formula & space group & method & result \\
\hline
hexagonal NbFe$_6$Ge$_6$ & P6/mmm & DFT-r2SCAN & Nb 4d electron count per atom (filled states) 4.5; occupied Nb 4d band center relative to the Fermi level -2.64 eV; Fe 3d electron count per atom (filled states) 6.8; occupied Fe 3d band center relative to the Fermi level -3.19 eV; Ge 4s electron count per atom (filled states) 1.4; occupied Ge 4s band center relative to the Fermi level -9.64 eV \\
rhombohedral Zr$_6$BI$_{12}$ & R-3 & r2SCAN+rVV10 & EFG V$_{zz}$ (Zr) 2.48 ×10²¹ V/m²; electric field gradient asymmetry η at the zirconium nucleus 0.47; magnitude of the Zr quadrupole coupling constant 10.6 MHz; highest nuclear quadrupole resonance frequency of zirconium 3.04 MHz; EFG V$_{zz}$ (B) 0.00 ×10²¹ V/m² \\